First-principles data

## zinc-blende GaAs (space group F-43m), Be on Ga's site next to a vacancy of As, net spin 0 μB at charge 0 and 1 μB at charge -1, in a metastable form at charge 0
HISS results
remark: one charge is never the lowest (negative U); such values missed their lab check
emission width at 0 K (hole capture at charge -1): 0.15 eV

## A-La₂O₃, C-on-O substitution (C_O), total magnetic moment 1 μB for q = -1 and 0 μB for q = -2
r2SCAN meta-GGA results
remark: the host also self-traps holes; such values missed their lab check
emission width at 0 K (hole capture at charge -2): 0.40 eV

## monoclinic InGaZnO₄ (space group #10), pair made of a Zn-on-Ga antisite defect and a N-on-O substitution (Zn_Ga–N_O), cation-ordered structure, O site coordinated by 2 Ga + 2 Zn, average distance 1.99 Å, total magnetic moment 2 μB for q = +2 and 1 μB for q = +1, metastable configuration for q = +2
DD-r²SCAN results
remark: one charge is never the lowest (negative U); such values missed their lab check
emission width at 0 K (electron capture at charge +2): 0.49 eV

## monoclinic HfO₂, pair made of interstitial Cu and a Sc-on-Hf substitution (Cuᵢ–Sc_Hf), total magnetic moment 1 μB for q = -1 and 0 μB for q = -2
r2SCAN meta-GGA results
remark: one charge is never the lowest (negative U); the host also self-traps holes; such values missed their lab check
emission width at 0 K (hole capture at charge -2): 0.49 eV

## CuAu-I ordered In₀.₅Ga₀.₅As (space group #115), Ta-on-Ga substitution (Ta_Ga), total magnetic moment 0 μB for q = +2 and 1 μB for q = +1
r2SCAN meta-GGA results
remark: such values missed their lab check
emission width at 0 K (electron capture at charge +2): 0.11 eV

## anatase TiO₂ (space group #141), Co-on-Ti substitution (Co_Ti), total magnetic moment 4 μB for q = -1 and 3 μB for q = -2
r2SCAN meta-GGA results
remark: the host also self-traps holes; such values missed their lab check
emission width at 0 K (hole capture at charge -2): 0.49 eV

## 4H-SiC, Al-on-C substitution (Al_C), k-type C site, M = 1 μB (q = +2), M = 2 μB (q = +1), metastable structure at q = +1
r2SCAN meta-GGA results
remark: the same atoms are lower as another defect; a lower electronic state was found; the spin is unsure; such values missed their lab check
emission width at 0 K (electron capture at charge +2): 0.35 eV

## C (space group Fd-3m), Li on C's site, net spin 1 μB at charge -2 and 0 μB at charge -3
DD-r²SCAN results
remark: an unsure charge correction; such values missed their lab check
emission width at 0 K (electron capture at charge -2): 0.34 eV
emission width at 0 K (hole capture at charge -3): 0.28 eV

## diamond cubic Si, pair made of interstitial Ni and substitutional Se (Niᵢ–Se_Si), total magnetic moment 1 μB for q = +1 and 0 μB for q = 0
r2SCAN meta-GGA results
remark: such values missed their lab check
emission width at 0 K (electron capture at charge +1): 0.05 eV
emission width at 0 K (hole capture at charge 0): 0.06 eV

## β-Si₃N₄ (space group #176), pair made of interstitial H and a Si-on-N antisite defect (Hᵢ–Si_N), on N bonded to 3 Si at 1.74 Å on average, magnetization 1 μB per cell at charge -1 and 0 μB per cell at charge -2, not the lowest-energy form at charge -2
HISS results
remark: one charge is never the lowest (negative U); the pair isn't bound at some charges; such values missed their lab check
emission width at 0 K (hole capture at charge -2): 0.56 eV

## α-quartz SiO₂ (space group #154), pair made of a Sn-on-Si substitution and a S-on-O substitution (Sn_Si–S_O), total magnetization (μB): 1 for q = +3, 0 for q = +2, metastable minimum for q = +3
HSE06 hybrid DFT results
remark: it has rearranged away from the named sites; one charge is never the lowest (negative U); an unsure charge correction; such values missed their lab check
emission width at 0 K (electron capture at charge +3): 0.59 eV

## monoclinic ZrO₂, C-on-O substitution (C_O), on O bonded to 3 Zr at 2.09 Å on average, magnetization 2 μB per cell at charge +2 and 1 μB per cell at charge +1, not the lowest-energy form at charge +2
r2SCAN meta-GGA results
remark: one charge is never the lowest (negative U); such values missed their lab check
emission width at 0 K (electron capture at charge +2): 0.49 eV

## cassiterite (SnO₂), Tc-on-Sn substitution (Tc_Sn), total magnetic moment 1 μB for q = +2 and 2 μB for q = +1
DD-r²SCAN results
remark: such values missed their lab check
emission width at 0 K (electron capture at charge +2): 0.51 eV

## cubic BN (space group #216), Mn-on-B substitution (Mn_B), total magnetic moment 4 μB for q = 0 and 5 μB for q = -1
DD-r²SCAN results
remark: such values missed their lab check
emission width at 0 K (electron capture at charge 0): 0.63 eV
emission width at 0 K (hole capture at charge -1): 0.58 eV

## cubic CaF₂, La-on-Ca substitution (La_Ca), total magnetization (μB): 1 for q = 0, 0 for q = -1, metastable minimum for q = -1
HISS results
remark: a lower electronic state was found; such values missed their lab check
emission width at 0 K (hole capture at charge -1): 0.61 eV

## HfZrO4 (space group Pc), Fe on Hf's site, net spin 4 μB at charge +2 and 5 μB at charge +1, in a metastable form at charge +1
HSE06 hybrid DFT results
remark: the same atoms are lower as another defect; a lower electronic state was found; such values missed their lab check
emission width at 0 K (electron capture at charge +2): 0.57 eV

## rutile GeO₂ (space group #136), Mn-on-Ge substitution (Mn_Ge), total magnetic moment 3 μB for q = 0 and 4 μB for q = -1
r2SCAN meta-GGA results
remark: a lower electronic state was found; such values missed their lab check
emission width at 0 K (hole capture at charge -1): 0.63 eV

## cubic Y2O3 (space group Ia-3), Ge on Y's site, on the Y site with 6 O neighbours at a mean 2.28 Å, net spin 1 μB at charge 0 and 0 μB at charge -1
r2SCAN meta-GGA results
remark: one charge is never the lowest (negative U); one vibration describes it poorly; the host also self-traps holes; such values missed their lab check
emission width at 0 K (hole capture at charge -1): 0.38 eV

## zinc-blende ZnS, S vacancy (V_S), total magnetic moment 1 μB for q = -1 and 0 μB for q = -2
HSE06 hybrid DFT results
remark: such values missed their lab check
emission width at 0 K (hole capture at charge -2): 0.25 eV

## c-In₂O₃, Au-on-In substitution (Au_In), on In bonded to 6 O at 2.18 Å on average, magnetization 1 μB per cell at charge +1 and 0 μB per cell at charge 0, not the lowest-energy form at charge 0
HISS results
remark: one charge is never the lowest (negative U); the host also self-traps holes; such values missed their lab check
emission width at 0 K (hole capture at charge 0): 0.46 eV

## β-Ga₂O₃ (space group #12), pair made of the Ga vacancy and a Ca-on-Ga substitution (V_Ga–Ca_Ga), 4-fold O-coordinated Ga site (mean distance 1.84 Å) and 6-fold O-coordinated Ga site (mean distance 2.00 Å), total magnetic moment 0 μB for q = -2 and 1 μB for q = -3, metastable configuration for q = -2
HISS results
remark: one charge is never the lowest (negative U); may be a broken-symmetry spin state; the pair isn't bound at some charges; an unsure charge correction; such values missed their lab check
emission width at 0 K (electron capture at charge -2): 0.62 eV

## hexagonal GaN, pair made of the N vacancy and a P-on-N substitution (V_N–P_N), total magnetization (μB): 0 for q = +1, 1 for q = 0, metastable minimum for q = +1
HSE06 hybrid DFT results
remark: such values missed their lab check
emission width at 0 K (hole capture at charge 0): 0.39 eV

## HfSiO4 (space group I41/amd), N on O's site, net spin 2 μB at charge +3 and 1 μB at charge +2, in a metastable form at charge +2
DD-r²SCAN results
remark: one charge is never the lowest (negative U); the same atoms are lower as another defect; the spin is unsure; such values missed their lab check
emission width at 0 K (electron capture at charge +3): 0.62 eV

## 2H-AlN, pair made of the Al vacancy and a Ca-on-Al substitution (V_Al–Ca_Al), total magnetization (μB): 2 for q = -2, 1 for q = -3, metastable minimum for q = -2
HISS results
remark: the pair isn't bound at some charges; such values missed their lab check
emission width at 0 K (electron capture at charge -2): 0.59 eV
emission width at 0 K (hole capture at charge -3): 0.56 eV